Simulation summary

[HSE06 on r2SCAN geometries] amorphous Ga-Zn mixed oxide with a molar Ga-to-Zn ratio of 1:5, O atom (neighbours Ga at 1.85 Å (which has 3 O), Zn at 1.97 Å (4 O), Zn at 2.02 Å (4 O), Zn at 2.26 Å (5 O); 2.92 Å from the defect) at an O vacancy with one H 3.4 Å away (charge 0; as H on metal; the missing O was bonded to 1 Ga and 3 Zn; the metals nearest to the vacant site are Ga at 1.6 Å, Zn at 1.9 Å, Zn at 2.4 Å, Zn at 2.5 Å and Zn at 3.3 Å) (remark: not checked against measurements; a learned potential made the glass; the structure isn't a minimum in HSE06; this form is never the stable one in HSE06): ¹⁷O a_iso = -26.3 MHz, smallest-magnitude principal value of the ¹⁷O hyperfine tensor = -11.3 MHz, principal ¹⁷O HFCC (middle in magnitude) = -11.3 MHz, largest-magnitude ¹⁷O A-tensor principal component = -56.3 MHz